- FeMnNb4Ta4 (space group #65): HSE06 hybrid DFT cell volume per atom 16.3 A^3/atom
- ordered In0.25Al0.75As0.25Sb0.75 (space group #8), +3% (001) biaxial strain, out-of-plane dimension fixed: HSE06 hybrid DFT lowest optical-branch frequency at the BZ center (negative for an imaginary mode) 48.80 cm⁻¹
- AlIn2AuO6 (space group P-1): r2SCAN meta-GGA ε(0) 22.4
- ZnNiLaGe2 (space group #119): DFT (PBEsol) in-plane ρ_0 × λ (⊥ c) 19.11 10⁻¹⁶ Ω m², c-axis resistivity scaling figure of merit (ρ_0λ) 22.60 10⁻¹⁶ Ω m², ν (Hill average) 0.301, polycrystalline longitudinal sound velocity 4.718 km s⁻¹, transverse sound velocity v_t of the polycrystalline aggregate 2.517 km s⁻¹, θ_D^el 321.3 K
- Hg3S2Se (space group #115): DFT (PBEsol) bulk modulus B 57 GPa
- IrIn2 (space group I4/mcm): DFT (PBEsol) cell volume per atom 19.6 A^3/atom
- TaNb2Rh3 (space group P4/mmm): HSE06 hybrid DFT (remark: without LO-TO splitting) highest phonon wavenumber at q = 0 (without LO–TO splitting) 219 cm⁻¹
- AgIn2NiBiSb (space group C2), at 4 GPa: MACE-MPA-0 (machine-learned potential) cell volume per atom 21.3 A^3/atom
- Ta2AgLiSe6 (space group #146): r2SCAN meta-GGA (remark: doubtful) m_h* (harmonic average over directions) 0.736 m₀
- MoP2 (space group Cmc21), -1.5% uniaxial strain along [100], other dimensions held: PET-OMat-S (machine-learned potential) strain energy per atom 2.785 meV per atom, σ (uniaxial, tension positive) -4.117 GPa
- CoCa2O3 (space group #164): r2SCAN+rVV10 largest local magnetic moment (spin contribution) 2.648 μB
- CuPtNb2 (space group #139): r2SCAN meta-GGA density 11.86 g/cm^3, average nearest-neighbor distance 2.761 Å, unit cell dimension a 3.905 Å, cell length c 8.160 Å, mean distance d_avg of the 12 nearest atoms from the Cu site 2.803 Å
- Cu3Ti2Ca (space group #123): SevenNet-0 (machine-learned potential) (remark: without LO-TO splitting) highest phonon wavenumber at q = 0 (without LO–TO splitting) 226 cm⁻¹
- MgSr2BaO (space group #123): DFT-LDA density of states within about 0.4 eV of the Fermi energy 0.701 states/eV per atom, highest zone-center phonon frequency of the computed cell 217.8 cm⁻¹
- Sc2P (space group #129): HSE06 hybrid DFT heat of formation -1.15 eV per atom
- ordered Cd0.5Zn0.5S0.75Te0.25 (space group #160): SCAN0 calculated energy band gap 1.35 eV